Calculated properties

compound, space group, case, functional, remark, result
metallic silver, Fm-3m, "free-standing (111) nanofilm (thickness 0.71 nm), 3 atomic layers, with 6.9 O atoms/nm² adsorbed in an ordered layer on the top face, 300 K, current along [10-1], by projection on atomic spheres", DFT (r2SCAN), "magnetic here, unlike the bulk, perhaps spuriously", "G_ads/G_total (ballistic, adsorbed O) 13.3 %; fraction of the ballistic conductance carried by layer 1 from the top 23.0 %; fraction of the ballistic conductance carried by layer 2 from the top 31.5 %; fraction of the ballistic conductance carried by layer 3 from the top 32.2 %"
Zr atom inserted into amorphous Ir45Ta55, -, "relaxed from the largest voids, mean over sites", RPBE on r2SCAN geometries, the same calculation in r2SCAN missed its lab check; a learned potential made the glass; single hops understate the barrier to diffusion, lowest single-hop migration barrier 1.43 eV
adsorbate-free GaP(110), -, "reaction Zn (adatom) + Ga (top layer) → Zn (top layer) + Ga (adatom) (incorporation of an adatom), 1.25 nm² cell", r2SCAN+rVV10, not checked against measurements, "incorporation energy, negative if favourable -0.27 eV"
Ruddlesden-Popper Ba4Zr3O10, -, "(001) film at -2% biaxial strain, space group Cmce, the ideal Ruddlesden-Popper cell's axes a ≤ b, single domain at 0 K and fixed strain", DFT (LDA), not checked against measurements; the Ruddlesden-Popper cell can't hold tilts that may lower it, out-of-plane dielectric constant between fields of ±1 MV/cm 28.9; induced polarization along the film normal at E = 1 MV/cm 2.47 μC/cm2; out-of-plane Wst at 1 MV/cm 1.23 J/cm³
NH3* + Cl* → NH2* + HCl* step on Sc/Si-terminated ScSi(010) in the c < a < b axis setting, -, -, harmonic transition-state theory on optB88-vdW//rev-vdW-DF2, "the same calculation in rev-vdW-DF2 missed its lab check on barriers; freeing the products takes more than this barrier; the path's real top is probably higher; only an estimate, as no saddle converged; a reactant or product has no intact minimum", base-10 logarithm of the per-site forward rate constant in s⁻¹ at 200 °C and unit coverages -5.5; base-10 logarithm of the per-site forward rate constant in s⁻¹ at 300 °C and unit coverages -2.3; base-10 logarithm of the per-site forward rate constant in s⁻¹ at 400 °C and unit coverages -0.1
surface reaction Rh(hfac)(CO)2* -> Rh(CF3C(O)CC(CF3)O)(CO)2* + H* over the (211) facet of Rh precovered with 5.6 Al per nm², -, "1.78 nm² cell, hfac: hexafluoroacetylacetonate", harmonic transition-state theory on optB88-vdW//rev-vdW-DF2, "the same calculation in rev-vdW-DF2 missed its lab check on clean surfaces' barriers; the barrier may be too low, as DFT didn't follow the whole path; may be too fast, as any rise to the separated fragments isn't counted", log10 of the probability of reaction per surface impingement from the gas at 300 °C 0.0
amorphous In-Ga-O with In:Ga = 1:5, -, "O atom (bonded to 3 Ga; 2.82 Å from the defect) at an O vacancy holding one H (charge -1; as H on metal; the missing O was bonded to 3 Ga; nearest metals Ga at 1.8 Å, Ga at 1.8 Å, Ga at 2.6 Å, Ga at 3.4 Å and Ga at 3.5 Å)", LAK on r2SCAN geometries, "such values missed their lab check; a learned potential made the glass; metals trap two of the electrons, and in HSE06 such forms are almost never as stable as charge +1; includes a lasting rearrangement of the glass", electric quadrupole coupling constant C_Q of the O-17 nucleus 5.24 MHz
"SiH3Cl* → SiH3* + Cl* step on Ni/Si-terminated NiSi(111) carrying 1.9 preadsorbed N,N'-dimethylacetamidinate (Me-amd) ligands per nm²", -, "1.54 nm² cell, Me-amd: N,N'-dimethylacetamidinate", rev-vdW-DF2, "not checked against measurements; an adsorbed state may be short-lived; the layer rearranges into a higher form than its reference, and a lower one may exist; the search may have missed a lower arrangement of the layer", ΔE of reaction with adsorbates at infinite separation -0.88 eV
(101) face of α-cristobalite (SiO2) bearing 4.9 single silanols (≡Si–OH) per square nanometre, -, "reaction Al-O-H* + Zr(NMe2)4 → Al-O-Zr(NMe2)3* + HNMe2 (next cycle's ligand exchange; following O-H* + AlMe3 → O-AlMe2* + CH4 and then O-AlMe2* + H2O → O-AlMe(OH)* + CH4 and then O-AlMe(OH)* + H2O → O-Al(OH)2* + CH4; the grafted Al is bonded to one O and one OH of the surface), 1.63 nm² cell", transition-state theory on HSE06-D3(BJ)//r2SCAN+rVV10, r2SCAN+rVV10 missed its lab check on barriers; a lower path may exist; other bonds change too; the products lie above the transition state; the starting surface has a lower form, log10(kf/s⁻¹) at 100 °C starting from the adsorbed pre-reaction complex 6.5; log10(kf/s⁻¹) at 200 °C starting from the adsorbed pre-reaction complex 7.9; log10(kf/s⁻¹) at 300 °C starting from the adsorbed pre-reaction complex 8.9; log10(kf/s⁻¹) at 400 °C starting from the adsorbed pre-reaction complex 9.5
amorphous Ga-Zn-O with Ga:Zn = 1:2, -, "O atom (bonded to 1 Ga and 2 Zn; 3.36 Å from the defect) at an O vacancy (charge +2; the missing O was bonded to 1 Ga and 3 Zn; nearest metals Ga at 2.1 Å, Zn at 2.3 Å, Zn at 2.4 Å, Zn at 2.5 Å and Zn at 3.2 Å)", LAK on r2SCAN geometries, such values missed their lab check; a learned potential made the glass, electric quadrupole coupling constant C_Q of the O-17 nucleus 4.35 MHz
diffusion of the pair of substitutional S and a vacancy on Al sites along the Σ5 (310)[001] symmetric tilt grain boundary in CsCl-type RuAl, -, -, RPBE, "not checked against measurements; the defect's lowest form includes an antisite, and might come apart; not relaxed in its magnetic state", point-defect segregation energy from bulk RuAl (negative if exothermic) -2.27 eV
tetragonal barium metatitanate, P4mm, Au interstitial (Au(i)), r2SCAN with HSE06 band edges, the perfect host is probably unstable at 0 K; a further charge may be stable; a lower state may be missing, "maximum stable charge state, q_max 3 e; lowest stable defect charge state 1 e"